Simulation summary

orthorhombic Ru5Co3Al8 [Pmmm] was studied in PBE (remark: doubtful: it includes the strain energy of another functional's geometry), where its formation energy per atom equals -0.60 eV/atom.

Within rev-vdW-DF2, rhombohedral PtCu5Al2 [R-3m] is found to have a formation energy per atom of -0.26 eV/atom.

Within LDA, rhombohedral ordered Sb2S1.5Te1.5 [R3m] is found to have a formation energy per atom of -0.28 eV/atom.

orthorhombic MnCoB2 [Pmn21] was studied in PBEsol (remark: doubtful: it includes the strain energy of another functional's geometry), where its formation energy per atom equals -0.51 eV/atom.

Within PET-MAD-S 1.6 (machine-learned potential), wurtzite GaAs [P63mc] is found to have a formation energy per atom of -0.43 eV/atom. Experiment gives GaAs (F-43m) a formation enthalpy of -71 kJ/mol (298 K).

cubic NbNi4Sn [F-43m] was studied in PET-OMat-S (machine-learned potential), where its formation energy per atom equals -0.17 eV/atom.

orthorhombic SrCaAsI [Pmm2] was studied in LDA, where its formation energy per atom equals -1.31 eV/atom.

Within PBE, trigonal Ga5AlAs6 [P31m] (remark: doubtful: it includes the strain energy of another functional's geometry) is found to have a formation energy per atom of -0.35 eV/atom.

Within PBE, orthorhombic Ag2PbGeS4 [Aem2] (remark: doubtful: it includes the strain energy of another functional's geometry) is found to have a formation energy per atom of -0.19 eV/atom. As measured, Ag2PbGeS4 (phase not stated) has a formation enthalpy of -303.6 kJ/mol, or -0.3933 eV/atom (298 K, saturated solid solution based on the compound, extrapolated from 240-290 C, EMF).

Within TPSS, α-silicon nitride [P31c] (remark: doubtful: it includes the strain energy of another functional's geometry) is found to have a formation energy per atom of -1.17 eV/atom. In the lab, Si3N4 (P31c) shows a formation enthalpy of -828.9 kJ/mol (α).

tetragonal Cu2GePBi [P4mm] was studied in PBE, where its formation energy per atom equals 0.13 eV/atom.

Within PBE, monoclinic ordered ZnS0.5Se0.5 [P21/m] is found to have a formation energy per atom of -0.50 eV/atom.

monoclinic InGaAlN3 [Cm] was studied in PBE (remark: doubtful: it includes the strain energy of another functional's geometry), where its formation energy per atom equals -0.53 eV/atom.

hexagonal AlSbO4 (aluminum antimonate) [P63mc] was studied in PBE, where its formation energy per atom equals -1.78 eV/atom.

WSO6 [P4/mmm] was studied in PBE (remark: doubtful: it includes the strain energy of another functional's geometry), where its formation energy per atom equals -0.88 eV/atom.

rhombohedral ordered In0.8Al0.2P [R3m] was studied in PBE, where its formation energy per atom equals -0.29 eV/atom.